Simulation summary

| compound | symmetry | case | functional | remark | mean phonon-defect scattering rate (1.5 THz) [ns⁻¹] | mean phonon-defect scattering rate (2 THz) [ns⁻¹] | mean phonon-defect scattering rate (3 THz) [ns⁻¹] | mean phonon-defect scattering rate (4 THz) [ns⁻¹] | mean phonon-defect scattering rate (6 THz) [ns⁻¹] |
|---|---|---|---|---|---|---|---|---|---|
| beta-Ga2O3 | C2/m | point defect Si_O, threefold (two tetrahedral Ga neighbors) O site, neutral, Si relaxed off the site, 1e20 defects/cm³ | r2SCAN + T-matrix and Boltzmann transport | this method missed its lab check | 2.7 | 14 | 120 | 120 | 130 |